Simulation summary

GFN1-xTB (tight binding) run on hexagonal diamond Si [P63/mmc, No. 194] finished: elastic stiffness constant C44 = 34.63 GPa, isotropic Poisson ratio (VRH) = 0.272, Vickers hardness (empirical model) = 6.741 GPa, polycrystalline longitudinal elastic wave velocity v_l = 8.201 km/s, v_t (polycrystal) = 4.592 km/s, Debye temperature from elastic constants = 542.8 K; vs measured: Si (Fd-3m): Poisson's ratio 0.23 (substrate), Knoop hardness 1100 kgf/mm², or 10.79 GPa (298 K), longitudinal speed of sound 8.97 km/s, transverse speed of sound 5.35 km/s (298 K, isotropic average from elastic moduli); Si (diamond, Fd-3m): Debye temperature 658 K
PET-MAD-S 1.6 (machine-learned potential) run on Al2CaPo4 [I422, No. 97] finished: elastic stiffness constant C44 = 17.13 GPa, isotropic Poisson ratio (VRH) = 0.306
EAM (force field) run on Pt-Ni compound PtNi15 [P-6m2, No. 187] finished: elastic stiffness constant C44 = 57.48 GPa, isotropic Poisson ratio (VRH) = 0.312, polycrystalline longitudinal elastic wave velocity v_l = 5.160 km/s, v_t (polycrystal) = 2.695 km/s, Debye temperature from elastic constants = 403.1 K
PET-OMAD-S (machine-learned potential) run on Ta-Nb compound Ta5Nb2 [I4/mmm, No. 139] finished: elastic stiffness constant C44 = 22.51 GPa, isotropic Poisson ratio (VRH) = 0.434, polycrystalline longitudinal elastic wave velocity v_l = 3.676 km/s, v_t (polycrystal) = 1.255 km/s, Debye temperature from elastic constants = 163.2 K
SevenNet-l3i5 (machine-learned potential) run on ordered NbW0.8Mo0.2 [P4/mmm, No. 123] finished: elastic stiffness constant C44 = 52.16 GPa, isotropic Poisson ratio (VRH) = 0.400, polycrystalline longitudinal elastic wave velocity v_l = 4.990 km/s, v_t (polycrystal) = 2.034 km/s, Debye temperature from elastic constants = 266.2 K
PET-MAD-S 1.6+D3(BJ) (machine-learned potential) run on Li3CuCl4 [R3m] finished: elastic stiffness constant C44 = 8.10 GPa, isotropic Poisson ratio (VRH) = 0.367, polycrystalline longitudinal elastic wave velocity v_l = 4.379 km/s, v_t (polycrystal) = 2.006 km/s, Debye temperature from elastic constants = 250.0 K
MACE-MPA-0 (machine-learned potential) run on C4MoSiTi2 [P3m1, No. 156] finished: elastic stiffness constant C44 = 45.32 GPa, isotropic Poisson ratio (VRH) = 0.337, polycrystalline longitudinal elastic wave velocity v_l = 7.099 km/s, v_t (polycrystal) = 3.521 km/s, Debye temperature from elastic constants = 508.2 K
DFT (PBEsol) run on ordered In0.25Al0.75Sb0.75As0.25 [P3m1, No. 156] finished: elastic stiffness constant C44 = 21.46 GPa, isotropic Poisson ratio (VRH) = 0.291, Vickers hardness (empirical model) = 3.897 GPa, polycrystalline longitudinal elastic wave velocity v_l = 4.376 km/s, v_t (polycrystal) = 2.377 km/s, Debye temperature from elastic constants = 257.3 K
PET-OMat-S (machine-learned potential) run on Rb-Tl-Zn-Bi compound RbTlZn2Bi2 [P-3m1, No. 164] finished: elastic stiffness constant C44 = 10.02 GPa, isotropic Poisson ratio (VRH) = 0.250, polycrystalline longitudinal elastic wave velocity v_l = 2.378 km/s, v_t (polycrystal) = 1.373 km/s, Debye temperature from elastic constants = 139.3 K
MACE-MPA-0 (machine-learned potential) run on Zr-V-W compound Zr2VW3 [P4/mmm, No. 123] finished: elastic stiffness constant C44 = 30.47 GPa, isotropic Poisson ratio (VRH) = 0.389, polycrystalline longitudinal elastic wave velocity v_l = 4.372 km/s, v_t (polycrystal) = 1.861 km/s, Debye temperature from elastic constants = 240.8 K
MACE-MPA-0 (machine-learned potential) run on CLaSi2Ta2 [P4/mmm, No. 123] finished: elastic stiffness constant C44 = 75.45 GPa, isotropic Poisson ratio (VRH) = 0.268, polycrystalline longitudinal elastic wave velocity v_l = 5.445 km/s, v_t (polycrystal) = 3.066 km/s, Debye temperature from elastic constants = 388.7 K
MACE-MPA-0 (machine-learned potential) run on Ir5Sn2 [P4/mmm] finished: elastic stiffness constant C44 = 74.39 GPa, isotropic Poisson ratio (VRH) = 0.352, polycrystalline longitudinal elastic wave velocity v_l = 4.056 km/s, v_t (polycrystal) = 1.939 km/s, Debye temperature from elastic constants = 250.5 K
SevenNet-0 (machine-learned potential) run on Ca-La-Ag-Ga compound Ca2LaAg2Ga7 [R-3m, No. 166] finished: elastic stiffness constant C44 = 15.71 GPa, isotropic Poisson ratio (VRH) = 0.384, polycrystalline longitudinal elastic wave velocity v_l = 3.556 km/s, v_t (polycrystal) = 1.543 km/s, Debye temperature from elastic constants = 189.5 K
PET-OMAD-S (machine-learned potential) run on BeZn3Te3S [R3m] finished: elastic stiffness constant C44 = 23.75 GPa, isotropic Poisson ratio (VRH) = 0.292, polycrystalline longitudinal elastic wave velocity v_l = 4.173 km/s, v_t (polycrystal) = 2.261 km/s, Debye temperature from elastic constants = 259.9 K
EAM (force field) run on Zr-Fe-Pd compound ZrFePd2 [I4/mmm, No. 139] finished: elastic stiffness constant C44 = 61.03 GPa, isotropic Poisson ratio (VRH) = 0.405, polycrystalline longitudinal elastic wave velocity v_l = 4.938 km/s, v_t (polycrystal) = 1.969 km/s, Debye temperature from elastic constants = 264.4 K
r2SCAN+rVV10 run on calcium manganese chloride Ca2MnCl6 [R-3, No. 148] finished: elastic stiffness constant C44 = 6.08 GPa, max. atomic spin moment m_s = 4.532 Bohr magnetons, isotropic Poisson ratio (VRH) = 0.267
PET-OMat-S (machine-learned potential) run on Co-Ag-Ti compound Co4AgTi5 [P4/mmm, No. 123] finished: elastic stiffness constant C44 = 52.46 GPa, isotropic Poisson ratio (VRH) = 0.370, polycrystalline longitudinal elastic wave velocity v_l = 5.269 km/s, v_t (polycrystal) = 2.394 km/s, Debye temperature from elastic constants = 333.0 K
PET-OMat-S (machine-learned potential) run on Co-Cu-Al compound Co2CuAl4 [I4/mmm, No. 139] finished: elastic stiffness constant C44 = 21.79 GPa, isotropic Poisson ratio (VRH) = 0.355, polycrystalline longitudinal elastic wave velocity v_l = 5.467 km/s, v_t (polycrystal) = 2.592 km/s, Debye temperature from elastic constants = 363.5 K
DFT (PBEsol) run on CaBe2Ge2-type Co2P2U finished: elastic stiffness constant C44 = 105.7 GPa, max. atomic spin moment m_s = 1.311 Bohr magnetons, isotropic Poisson ratio (VRH) = 0.311, polycrystalline longitudinal elastic wave velocity v_l = 5.714 km/s, v_t (polycrystal) = 2.992 km/s, Debye temperature from elastic constants = 420.1 K
DFT (LDA) run on beryllium mercury selenide Be3HgSe4 [P-43m, No. 215] finished: elastic stiffness constant C44 = 43.03 GPa, isotropic Poisson ratio (VRH) = 0.301, polycrystalline longitudinal elastic wave velocity v_l = 4.564 km/s, v_t (polycrystal) = 2.437 km/s, Debye temperature from elastic constants = 303.2 K
PET-OMAD-S (machine-learned potential) run on CdPb5SeTe5 [P3m1, No. 156] finished: elastic stiffness constant C44 = 27.51 GPa, isotropic Poisson ratio (VRH) = 0.339, polycrystalline longitudinal elastic wave velocity v_l = 2.778 km/s, v_t (polycrystal) = 1.370 km/s, Debye temperature from elastic constants = 145.2 K
PET-MAD-S 1.6 (machine-learned potential) run on BaYSb [I4/mmm] finished: elastic stiffness constant C44 = 18.31 GPa, isotropic Poisson ratio (VRH) = 0.267, polycrystalline longitudinal elastic wave velocity v_l = 3.526 km/s, v_t (polycrystal) = 1.988 km/s, Debye temperature from elastic constants = 199.4 K
MACE-MPA-0 (machine-learned potential) run on Sc3PtMn2 [P4/mmm] finished: elastic stiffness constant C44 = 52.08 GPa, isotropic Poisson ratio (VRH) = 0.270, polycrystalline longitudinal elastic wave velocity v_l = 4.365 km/s, v_t (polycrystal) = 2.449 km/s, Debye temperature from elastic constants = 312.2 K
MACE-MPA-0 (machine-learned potential) run on calcium nickel gallium carbide Ca2Ni6GaC [R-3m, No. 166] finished: elastic stiffness constant C44 = 53.44 GPa, isotropic Poisson ratio (VRH) = 0.314, polycrystalline longitudinal elastic wave velocity v_l = 5.316 km/s, v_t (polycrystal) = 2.771 km/s, Debye temperature from elastic constants = 379.0 K
DFT (PBEsol) run on lead bismuth hafnium oxide PbBi2HfO6 [R3, No. 146] (remark: doubtful: the cell is unstable against strain in DFT) finished: elastic stiffness constant C44 = 26.56 GPa, isotropic Poisson ratio (VRH) = 0.414, polycrystalline longitudinal elastic wave velocity v_l = 3.365 km/s
PET-OMat-S (machine-learned potential) run on Mn-Fe-Pd-Ni compound Mn2FePdNi2 [P3m1, No. 156] finished: elastic stiffness constant C44 = 38.74 GPa, isotropic Poisson ratio (VRH) = 0.365, polycrystalline longitudinal elastic wave velocity v_l = 4.519 km/s, v_t (polycrystal) = 2.086 km/s, Debye temperature from elastic constants = 300.2 K
MACE-MPA-0 (machine-learned potential) run on Mo-Ru-Co compound Mo2RuCo [P4/mmm, No. 123] finished: elastic stiffness constant C44 = 120.3 GPa, isotropic Poisson ratio (VRH) = 0.330, polycrystalline longitudinal elastic wave velocity v_l = 6.205 km/s, v_t (polycrystal) = 3.124 km/s, Debye temperature from elastic constants = 433.0 K
MACE-MPA-0 (machine-learned potential) run on Ag-Pt-Au compound AgPtAu6 [I4/mmm, No. 139], on the lattice of MgPtAu6 finished: elastic stiffness constant C44 = 33.62 GPa, isotropic Poisson ratio (VRH) = 0.410, polycrystalline longitudinal elastic wave velocity v_l = 3.197 km/s, v_t (polycrystal) = 1.246 km/s, Debye temperature from elastic constants = 161.7 K
MACE-MPA-0 (machine-learned potential) run on sodium scandium telluride NaScTe2 [R-3m, No. 166], on the lattice of NaLuTe2 finished: elastic stiffness constant C44 = 12.19 GPa, isotropic Poisson ratio (VRH) = 0.220, polycrystalline longitudinal elastic wave velocity v_l = 3.232 km/s, v_t (polycrystal) = 1.937 km/s, Debye temperature from elastic constants = 202.8 K
PET-MAD-S 1.6 (machine-learned potential) run on Ga-Au-Sn compound Ga2Au2Sn [P3m1, No. 156] finished: elastic stiffness constant C44 = 4.04 GPa, isotropic Poisson ratio (VRH) = 0.471, polycrystalline longitudinal elastic wave velocity v_l = 2.821 km/s, v_t (polycrystal) = 0.656 km/s, Debye temperature from elastic constants = 80.45 K
PET-OMAD-S (machine-learned potential) run on Re-Pt compound RePt5 [P-62m, No. 189] finished: elastic stiffness constant C44 = 56.17 GPa, isotropic Poisson ratio (VRH) = 0.369, polycrystalline longitudinal elastic wave velocity v_l = 4.264 km/s, v_t (polycrystal) = 1.941 km/s, Debye temperature from elastic constants = 265.1 K
MACE-MPA-0 (machine-learned potential) run on magnesium tungsten oxide Mg3WO6 [R3, No. 146] finished: elastic stiffness constant C44 = 65.45 GPa, isotropic Poisson ratio (VRH) = 0.276, polycrystalline longitudinal elastic wave velocity v_l = 6.713 km/s, v_t (polycrystal) = 3.732 km/s, Debye temperature from elastic constants = 555.2 K